According to DD-PBE0 on HSE06 geometries, the point defect Cu_La in A-type lanthanum(III) oxide (charge +2, spin 1, about C1 symmetry, nucleus: La with 7 O at 2.29 to 2.69 Å, 2.67 Å from the atom with the most spin) (remark: a lower, rearranged state exists; the isotropic part lacks core polarization) has a ¹³⁹La isotropic hyperfine coupling constant of -5.78 MHz and a ¹³⁹La dipolar hyperfine term A_dip (A∥ = A_iso + 2A_dip) of 16.1 MHz.